DFT results

Task: estimate the transition-state theory on HSE06-D3(BJ)//r2SCAN+rVV10 result for the etch step (*O)Si(OH)3 + HCOOH(g) → *OH + Si(OCHO)(OH)3(g) (HCOOH breaking the last Si-O back bond; once the site has reacted with 2 H2O) on amorphous SiO2 with a surface OH density of 4.1 nm⁻² (four-coordinate Si site, Si-O = 1.61/1.61/1.63/1.65 Å in the initial state, 1.63 Å bond dissociates, 1.45 nm² periodic cell) (remark: r2SCAN+rVV10 missed its lab check on barriers; a higher saddle may lie on the way; one patch of a glass that a learned potential made; one site of one small amorphous model; the products lie above the transition state; the surface is metastable, as it has a lower form).
Answer: log10(r/s⁻¹) for barrier crossing per vacant site from the gas at 1 Torr and 250 °C -9.1, log10(r/s⁻¹) for barrier crossing per vacant site from the gas at 1 Torr and 600 °C -5.5, decadic logarithm of the barrier-crossing rate constant in s⁻¹ from the adsorbed state at 25 °C -18.2, decadic logarithm of the barrier-crossing rate constant in s⁻¹ from the adsorbed state at 250 °C -5.4 and decadic logarithm of the barrier-crossing rate constant in s⁻¹ from the adsorbed state at 600 °C 1.4

Task: estimate the transition-state theory on rev-vdW-DF2//r2SCAN+rVV10 result for the etch step Cl2(g) → Cl (on a further Si) + Cl (on a further Si), with the surface's Si-Si parted (the first reaction of Cl2 near the Si-Si back bond of (*Si)SiF3; once the site has reacted with 2 F2) on silicon (100) surface in the 2×1 reconstruction with one fluorine atom at each end of every dimer (1.18 nm² supercell) (remark: r2SCAN+rVV10 missed its lab check on barriers; a lower path may exist; another bond may react more easily).
Answer: log10(r/s⁻¹) for barrier crossing per vacant site from the gas at 1 Torr and 25 °C -1.4, log10(r/s⁻¹) for barrier crossing per vacant site from the gas at 1 Torr and 250 °C 0.2, log10(r/s⁻¹) for barrier crossing per vacant site from the gas at 1 Torr and 600 °C 1.2, decadic logarithm of the barrier-crossing rate constant in s⁻¹ from the adsorbed state at 25 °C 5.1 and decadic logarithm of the barrier-crossing rate constant in s⁻¹ from the adsorbed state at 250 °C 7.9

Task: estimate the transition-state theory on ωB97M-V//r2SCAN+rVV10 result for the reaction SiHCl3(g) → SiCl3* + H* (dissociative adsorption) at the two atoms of one dimer (bare Ge and bare Ge) on otherwise hydrogen-terminated Si(001) 2x1 surface (surface cell area 2.36 nm²) (remark: r2SCAN+rVV10 missed its lab check on barriers).
Answer: log10(rate/s⁻¹) per free site from the gas at 1 Torr, 400 °C -1.0, log10(rate/s⁻¹) per free site from the gas at 1 Torr, 600 °C -0.4, log10(rate/s⁻¹) per free site from the gas at 1 Torr, 800 °C 0.0, log10(rate/s⁻¹) per free site from the gas at 1 Torr, 1000 °C 0.3, log k (base 10, s⁻¹) referenced to the adsorbed state, T = 400 °C 7.0 and log k (base 10, s⁻¹) referenced to the adsorbed state, T = 600 °C 8.1

Q: What does transition-state theory on HSE06-D3(BJ)//r2SCAN+rVV10 give for the etch step (*N)3SiF + COF2(g) → (*N)2SiF2 + *N(COF) (COF2 breaking the Si-N back bond) on a-Si3N4 with coverages of 4.3 nm⁻² for F and 4.3 nm⁻² for NH (attack on the 1.77 Å bond of the Si with pre-reaction bonds to F (1.58 Å) and N (1.73, 1.77, 1.80 Å), in a cell of 1.16 nm²) (remark: r2SCAN+rVV10 missed its lab check on barriers; its edge-sharing tetrahedra may be unusually reactive; one patch of a glass that a learned potential made; one site of one small amorphous model; the surface is metastable, as it has a lower form)?
A: The log10(r/s⁻¹) for barrier crossing per vacant site from the gas at 1 Torr and 25 °C is -13.8, the log10(r/s⁻¹) for barrier crossing per vacant site from the gas at 1 Torr and 250 °C is -7.9, the log10(r/s⁻¹) for barrier crossing per vacant site from the gas at 1 Torr and 600 °C is -4.5, the decadic logarithm of the barrier-crossing rate constant in s⁻¹ from the adsorbed state at 25 °C is -8.1, the decadic logarithm of the barrier-crossing rate constant in s⁻¹ from the adsorbed state at 250 °C is 1.0 and the decadic logarithm of the barrier-crossing rate constant in s⁻¹ from the adsorbed state at 600 °C is 5.8.

Task: estimate the transition-state theory on rev-vdW-DF2//r2SCAN+rVV10 result for the etch step (*Ge)2(*GeCl)GeCl + H2O(g) → (*Ge)2GeCl(OH) + *GeHCl (H2O breaking the Ge-Ge dimer bond) on germanium (100) surface in the 2×1 reconstruction with one chlorine atom at each end of every dimer (1.28 nm² supercell) (remark: r2SCAN+rVV10 missed its lab check on barriers).
Answer: log10(r/s⁻¹) for barrier crossing per vacant site from the gas at 1 Torr and 25 °C -11.3, log10(r/s⁻¹) for barrier crossing per vacant site from the gas at 1 Torr and 250 °C -5.7, log10(r/s⁻¹) for barrier crossing per vacant site from the gas at 1 Torr and 600 °C -2.6, decadic logarithm of the barrier-crossing rate constant in s⁻¹ from the adsorbed state at 25 °C -6.3, decadic logarithm of the barrier-crossing rate constant in s⁻¹ from the adsorbed state at 250 °C 1.4 and decadic logarithm of the barrier-crossing rate constant in s⁻¹ from the adsorbed state at 600 °C 5.5